compound; theory; remark; result
amorphous Sn50Ge30Ga20 oxide; r²SCAN with HSE06's shift; a learned potential made the glass; "theoretical Tauc band gap 2.67 eV; index of refraction (n) for 633 nm light 1.966"
amorphous Fe64B18P18; r2SCAN; a learned potential made the glass; "mass density 6.754 g/cc; CN_avg 11.4; average nearest-neighbor bond length 2.439 Å; energy of formation from the elements -0.0954 eV per atom"
amorphous silicon boron zirconium oxynitride (B/(Si+B+Zr) = 0.25, Zr/(Si+B+Zr) = 0.14, N/(N+O) = 0.27); r2SCAN; a learned potential made the glass; total dielectric constant (electronic + ionic) 6.19
amorphous Nb59Ta41 oxide; r2SCAN; a learned potential made the glass; total dielectric constant (electronic + ionic) 21.9
melt-quenched amorphous 54.5PbO·16.4Nb2O5·24.2ZrO2·4.8Bi2O3; r²SCAN+rVV10; a learned potential made the glass; "mass density 6.623 g/cc; Young's modulus 50.4 GPa; mean coordination of the cations 5.42; average nearest-neighbor bond length 2.237 Å; energy of formation from the elements -2.39 eV per atom"
melt-quenched amorphous 40La2O3·46.2SiO2·13.8Al2O3; r2SCAN; a learned potential made the glass; total dielectric constant (electronic + ionic) 14.8
melt-quenched amorphous 92.5HfO2·7.5Lu2O3; r²SCAN+rVV10; a learned potential made the glass; "mass density 9.502 g/cc; Young's modulus 156 GPa; mean coordination of the cations 6.41; average nearest-neighbor bond length 2.125 Å; energy of formation from the elements -3.75 eV per atom"
melt-quenched amorphous 32.5In2O3·25.2WO3·23.8SnO2·18.5ZnO; r²SCAN with HSE06's shift; a learned potential made the glass; "theoretical Tauc band gap 3.35 eV; index of refraction (n) for 633 nm light 2.090"
melt-quenched amorphous 55.1HfO2·26.8Al2O3·18.1La2O3; r²SCAN with HSE06's shift; a learned potential made the glass; "theoretical Tauc band gap 5.72 eV; index of refraction (n) for 633 nm light 1.950"
amorphous Co75Nb19B6; r2SCAN; a learned potential made the glass; "mass density 8.757 g/cc; CN_avg 12.3; average nearest-neighbor bond length 2.557 Å; energy of formation from the elements 0.0674 eV per atom"
amorphous Si41Sb15Te44; r²SCAN+rVV10; a learned potential made the glass; "mass density 4.523 g/cc; Young's modulus 27.8 GPa; CN_avg 3.00; average nearest-neighbor bond length 2.562 Å; energy of formation from the elements 0.0738 eV per atom"
melt-quenched amorphous 68SiO2·25CaO·7ZnO; r²SCAN with HSE06's shift; a learned potential made the glass; "theoretical Tauc band gap 5.87 eV; index of refraction (n) for 633 nm light 1.565"
melt-quenched amorphous 35.1Ga2O3·47.3SnO2·17.6In2O3; r²SCAN with HSE06's shift; a learned potential made the glass; index of refraction (n) for 633 nm light 2.003
amorphous Al57B43 oxynitride with 27% N; r2SCAN; a learned potential made the glass; total dielectric constant (electronic + ionic) 7.39
melt-quenched amorphous Sn5Ge31As22Se42; r²SCAN+rVV10; a learned potential made the glass; "mass density 4.814 g/cc; Young's modulus 30.9 GPa; CN_avg 2.94; average nearest-neighbor bond length 2.482 Å; energy of formation from the elements -0.103 eV per atom"
amorphous Hf52Al24Zr24 oxide; r²SCAN with HSE06's shift; a learned potential made the glass; "theoretical Tauc band gap 5.33 eV; index of refraction (n) for 633 nm light 2.045"
amorphous Si66Al34 oxide; HSE06; a learned potential made the glass; theoretical gap with tail states 5.77 eV
amorphous Sn57Zn25In18 oxide; r²SCAN+rVV10; a learned potential made the glass; "mass density 6.477 g/cc; Young's modulus 119 GPa; mean coordination of the cations 5.54; average nearest-neighbor bond length 2.076 Å; energy of formation from the elements -1.73 eV per atom"
a-Ni79Zr21; r2SCAN; a learned potential made the glass; "mass density 8.528 g/cc; CN_avg 12.1; average nearest-neighbor bond length 2.603 Å; energy of formation from the elements -0.239 eV per atom"
amorphous Ge21Se79; r²SCAN+rVV10; a learned potential made the glass; "mass density 4.176 g/cc; Young's modulus 13.7 GPa; CN_avg 2.42; average nearest-neighbor bond length 2.375 Å; energy of formation from the elements -0.104 eV per atom"
amorphous Ge33Si8S30Se29; r²SCAN with HSE06's shift; a learned potential made the glass; index of refraction (n) for 1550 nm light 2.587
melt-quenched amorphous 26.6In2O3·30.4SnO2·27.8GeO2·15.2ZnO; r²SCAN+rVV10; a learned potential made the glass; "mass density 6.137 g/cc; Young's modulus 102 GPa; mean coordination of the cations 5.33; average nearest-neighbor bond length 2.053 Å; energy of formation from the elements -1.75 eV per atom"
amorphous Zr94Al6 oxide; r2SCAN; a learned potential made the glass; total dielectric constant (electronic + ionic) 23.4
melt-quenched amorphous Ge38Te24S38; r²SCAN+rVV10; a learned potential made the glass; "mass density 4.083 g/cc; Young's modulus 24.1 GPa; CN_avg 2.74; average nearest-neighbor bond length 2.414 Å; energy of formation from the elements -0.135 eV per atom"
amorphous Zn64Zr25Ga11 oxide; r²SCAN+rVV10; a learned potential made the glass; "mass density 5.404 g/cc; Young's modulus 101 GPa; mean coordination of the cations 4.70; average nearest-neighbor bond length 2.012 Å; energy of formation from the elements -2.27 eV per atom"
amorphous B67Mg33 oxide; r2SCAN; a learned potential made the glass; total dielectric constant (electronic + ionic) 6.25
amorphous Ge50Se35Te15; r²SCAN with HSE06's shift; "a learned potential made the glass; this method failed a lab check: Tauc gap, between like materials"; theoretical Tauc band gap 0.583 eV
melt-quenched amorphous 71SiO2·29B2O3; r2SCAN; a learned potential made the glass; total dielectric constant (electronic + ionic) 3.78
melt-quenched amorphous As24Sb41Te35; r²SCAN with HSE06's shift; "a learned potential made the glass; this method failed a lab check: Tauc gap, between like materials"; theoretical Tauc band gap 0.371 eV
amorphous Zr oxynitride with 8% N; r2SCAN; a learned potential made the glass; total dielectric constant (electronic + ionic) 25.7
amorphous Hf51Al27Zr17Si5 oxide; r²SCAN+rVV10; a learned potential made the glass; "mass density 6.975 g/cc; Young's modulus 138 GPa; mean coordination of the cations 5.78; average nearest-neighbor bond length 2.026 Å; energy of formation from the elements -3.54 eV per atom"
melt-quenched amorphous As19Se81; r2SCAN; a learned potential made the glass; total dielectric constant (electronic + ionic) 10.6